triclinic In4TeSeS2 [P1, No. 1], Cm configuration, 60% heteroatomic pairs
functional: rev-vdW-DF2
total energy with respect to the Cm configuration with 50% unlike-atom pairs: -2.535 meV atom⁻¹

monoclinic ordered SnSe0.25S0.75 [Pm, No. 6]
functional: mBEEF
remark: doubtful: it includes the strain energy of another functional's geometry
total energy with respect to the Cm configuration with 50% unlike-atom pairs: 2.130 meV atom⁻¹

monoclinic Cu2ZnSiS3Te [Cc, No. 9]
functional: DFT (PBEsol)
total energy with respect to the Cm configuration with 50% unlike-atom pairs: 22.70 meV atom⁻¹

Li3AsSSe3 [Amm2], Cm order with 42% unlike pairs
functional: r2SCAN meta-GGA
total energy with respect to the Cm configuration with 50% unlike-atom pairs: 168.8 meV atom⁻¹